Computed values

Q: What does HSE06 hybrid DFT give for an O vacancy near the interface of SiO2 on Si3N4 (model 2) (5.4 Å into the amorphous SiO2 from interface 1, at a site bonded to 2 Si) (remark: one site in one model; a metastable level; the carrier is trapped on other atoms nearby; its rebonding leaves an atom further out short of a bond; this method missed its lab check)?
A: The transition level above valence band of amorphous Si3N4 (+2/+1) is 0.76 eV, the transition level below conduction band of amorphous Si3N4 (+2/+1) is 3.68 eV, the transition level above valence band of amorphous SiO2 (+2/+1) is 3.44 eV and the transition level below conduction band of amorphous SiO2 (+2/+1) is 4.03 eV.